Computed values

Within HSE06, CrCo$_3$Sb$_4$ (#164) (parallel spins) is found to have a density of states within about 0.4 eV of the Fermi energy of 0.333 states/eV per atom, a spin polarisation in the vicinity of the Fermi level of -4.47 % and a maximum atom-resolved spin moment of 3.333 Bohr magnetons.

TaCo$_3$Si$_5$ (#119) was studied in PBEsol, where its atomic volume equals 13.3 A^3/atom.

Within r2SCAN, Hf3Zr3Ge2Si (P-62m) is found to have a density of states within about 0.2 eV of the Fermi energy of 0.444 states/eV per atom.

Ta$_7$In (#65) (at 3 GPa) was studied in LAK, where its density of states within about 0.2 eV of the Fermi energy equals 0.736 states/eV per atom.

Within HSE06, Sc$_4$Sb$_2$PSe (#123) (keeping the Sc$_4$As$_2$PSe lattice) is found to have a theoretical VBM–CBM gap of 0.00 eV.

Within PBEsol+DMFT, TiCoIrAg (P4222) is found to have a max. long-lived d moment (PM state) of 0.801 Bohr magnetons, a largest instantaneous d-shell magnetic moment of 1.597 Bohr magnetons and a quasiparticle mass enhancement factor m*/m$_b$ of 2.103.

Within r2SCAN, Ag$_6$Au$_2$In (#71) (keeping the Cu$_2$Ag$_6$In lattice) is found to have a density of states within about 0.2 eV of the Fermi energy of 0.256 states/eV per atom.

Within r2SCAN, BaTa$_4$C$_6$ (#123) (+2% strain along the [110] axis, no transverse cell relaxation) is found to have a density of states within about 0.4 eV of the Fermi energy of 0.489 states/eV per atom, an energy difference ΔE with respect to the unstrained lattice of 4.351 meV per atom and a uniaxial tensile stress (negative in compression) of 4.678 GPa.